Computed values

Task: estimate the transition-state theory on rev-vdW-DF2//r²SCAN+rVV10 result for the reaction O-H* + ZnEt2 → O-ZnEt* + C2H6 (ZnEt2 = diethylzinc) on amorphous HfO2 with 6.7 OH/nm² (A = 1.19 nm², P = 10 Pa) (remark: this method missed its lab check on sticking probabilities; one patch of a glass that a learned potential made).
Answer: log10 of the net turnover frequency in s⁻¹ at 150 °C, neglecting competing reactions 1.4, log10 of the net turnover frequency in s⁻¹ at 250 °C, neglecting competing reactions 0.9, log10 of the net turnover frequency in s⁻¹ at 350 °C, neglecting competing reactions 0.6 and log10 of the net turnover frequency in s⁻¹ at 450 °C, neglecting competing reactions 0.4

Q: What does transition-state theory on optB88-vdW//r²SCAN+rVV10 give for the reaction HfCl4 → HfCl3* + Cl* at a full inhibitor layer of butylsilane (bound by SiH3(nBu) → SiC4H10* + H2; 6.3 per nm²), less one molecule per cell, on clean Ru(0001) (A = 1.57 nm², P = 10 Pa) (remark: not checked against measurements; from a constrained structure, not a true saddle; the inhibitors move aside, over an unknown barrier; the reference layer relaxed to a lower form; the top may be a constrained point on the way into the layer; with estimated vibrations)?
A: The activation energy for reaction out of the adsorbed state from the Arrhenius equation at 250 °C is 2.69 eV, the log10 of the first-order rate constant for reaction of the adsorbed species, in s⁻¹, at 250 °C is -13.5, the log10(k_−1/s⁻¹) for the reverse step at 250 °C is 2.9 and the log10 of forward reaction events per site per second at 250 °C, disregarding the reverse reaction is -21.9.

Q: What does transition-state theory on r²SCAN+rVV10 give for the reaction N-H* + MoOCl4 → N-MoOCl3* + HCl on NH2-terminated α-cristobalite SiO2(101) (4.9 NH2/nm²) (A = 1.63 nm², P = 10 Pa) (remark: this method missed its lab check on sticking probabilities; the adsorbed by-product has given its proton to another atom; the slab has a lower form; the surface is metastable, as it has a lower form)?
A: The log10(k_−1/s⁻¹) for the reverse step at 250 °C is 4.4.

Task: estimate the r²SCAN+rVV10 result for trihydrido(trimethylamine)aluminium adsorbed on TiN(100) (clean surface) (cell footprint 1.16 nm²) (remark: not checked against measurements; its electronic state is in doubt).
Answer: adsorption energy of the intact molecule, negative when bound -2.12 eV

Q: What does transition-state theory on r²SCAN+rVV10 give for the reaction Mo(CO)6 → Mo(CO)5* + CO on θ-TaN(0001), with a full layer of NH in the places of the next N (A = 0.89 nm², P = 10 Pa) (remark: this method missed its lab check on sticking probabilities; a product has no bond to the surface, and might desorb; a structure isn't fully relaxed)?
A: The log10(k_−1/s⁻¹) for the reverse step at 250 °C is 7.9.

Q: What does transition-state theory on r²SCAN+rVV10 give for the reaction O-H* + SiMe3(NMe2) → O-SiMe3* + HNMe2 (SiMe3(NMe2) = (dimethylamino)trimethylsilane) on amorphous Ta2O5 with 4.7 OH/nm² (A = 1.27 nm², P = 10 Pa) (remark: this method missed its lab check on sticking probabilities; a lower path may exist; one patch of a glass that a learned potential made; the slab has a lower form)?
A: The log10 of the net turnover frequency in s⁻¹ at 150 °C, neglecting competing reactions is 4.0, the log10 of the net turnover frequency in s⁻¹ at 250 °C, neglecting competing reactions is 2.8, the log10 of the net turnover frequency in s⁻¹ at 350 °C, neglecting competing reactions is 1.9 and the log10 of the net turnover frequency in s⁻¹ at 450 °C, neglecting competing reactions is 1.2.

Task: estimate the transition-state theory on r²SCAN+rVV10 result for the reaction Mo(CO)6 → Mo(CO)5* + CO* at a full inhibitor layer of 2,2,6,6-tetramethyl-3,5-heptanedione (enol) (bound by Hthd → C11H19O2* + ½ H2; 1.3 per nm²) on clean Mo(110) (A = 1.54 nm², P = 10 Pa) (remark: not checked against measurements; from a constrained structure, not a true saddle; the rate leaves out the wait in a deeper state, so may be far too fast; the top may be a constrained point on the way into the layer; with estimated vibrations).
Answer: log10(k_−1/s⁻¹) for the reverse step at 250 °C -29.6 and decadic logarithm of the reaction probability per incident molecule at 250 °C -2.6

Task: estimate the rev-vdW-DF2//r²SCAN+rVV10 result for the reaction Ru(PhEt)(Et-chd) → C16H21Ru* + H* (by C-H scission; Ru(PhEt)(Et-chd) = (1-ethyl-1,4-cyclohexadiene)(ethylbenzene)ruthenium) on bare Cu(111) (1.48 nm² cell) (remark: r2SCAN+rVV10 missed its lab check on barriers; a lower path may exist).
Answer: energy barrier with respect to the adsorbed state 1.27 eV and apparent barrier (transition state vs. separated reactants) 0.34 eV